Simulation summary

Q: What does RPBE+D3 give for antifluorite lithium selenide?
A: The low-frequency dielectric constant is 7.8.